- Zr3GeO in Cmcm: r2SCAN percent expansion of the a axis for 1% volume expansion 0.31, percentage b-axis strain at 1% volumetric strain 0.44, per cent change in c-axis length for a unit-cell volume change of 1 per cent 0.24
- RbVF4·2H2O in C2/c: r2SCAN+U percent expansion of the a axis for 1% volume expansion 0.08, percentage b-axis strain at 1% volumetric strain 0.52, per cent change in c-axis length for a unit-cell volume change of 1 per cent 0.39
- Sn3Ge in P-4m2: r2SCAN percent expansion of the a axis for 1% volume expansion 0.34, per cent change in c-axis length for a unit-cell volume change of 1 per cent 0.32
- Sc4BiS2 in Cmcm: r2SCAN percent expansion of the a axis for 1% volume expansion 0.30, percentage b-axis strain at 1% volumetric strain 0.39, per cent change in c-axis length for a unit-cell volume change of 1 per cent 0.31
- CaAl2Si2 in P-3m1: r2SCAN percent expansion of the a axis for 1% volume expansion 0.28, per cent change in c-axis length for a unit-cell volume change of 1 per cent 0.44
- BaAl2(P2O7)2 in P-1: r2SCAN percent expansion of the a axis for 1% volume expansion 0.26, percentage b-axis strain at 1% volumetric strain 0.22, per cent change in c-axis length for a unit-cell volume change of 1 per cent 0.47
- LaPtGe2 in Cmcm: r2SCAN percent expansion of the a axis for 1% volume expansion 0.43, percentage b-axis strain at 1% volumetric strain 0.24, per cent change in c-axis length for a unit-cell volume change of 1 per cent 0.33
- AgPdF6 in P-1: r2SCAN percent expansion of the a axis for 1% volume expansion 0.41, percentage b-axis strain at 1% volumetric strain 0.45, per cent change in c-axis length for a unit-cell volume change of 1 per cent 0.09
- SrCa2Te3 in Immm: r2SCAN+rVV10 percent expansion of the a axis for 1% volume expansion 0.33, percentage b-axis strain at 1% volumetric strain 0.34, per cent change in c-axis length for a unit-cell volume change of 1 per cent 0.33
- Ca2Pt3Al9 in Cmcm: r2SCAN percent expansion of the a axis for 1% volume expansion 0.29, percentage b-axis strain at 1% volumetric strain 0.29, per cent change in c-axis length for a unit-cell volume change of 1 per cent 0.43
- h-TiAl2: r2SCAN percent expansion of the a axis for 1% volume expansion 0.33, percentage b-axis strain at 1% volumetric strain 0.32, per cent change in c-axis length for a unit-cell volume change of 1 per cent 0.35
- epsilon-InSe in P-6m2: r2SCAN+rVV10 percent expansion of the a axis for 1% volume expansion 0.18, per cent change in c-axis length for a unit-cell volume change of 1 per cent 0.63